First-principles data

- MoSeTe [#160], freestanding sheet, 4L: PET-OMAD-S+D3(BJ) (machine-learned potential) cleavage energy 1.04 J/m²
- GaAl₂As₃(010) surface [#44], slab thickness = 6.1 Å: GGA-PBE surface energy 0.77 J/m²
- FeSe [P63/mmc], (11-20) surface, 7.4 Å film: MACE-MPA-0 (machine-learned potential) surface energy 0.19 J/m²
- Sn₂TiS₆ [#164], point defect Ta_Ti, site fraction 1/4: LDA (remark: doubtful) net spin moment of the cell 0.324 μB, largest spin moment on one atom 0.059 μB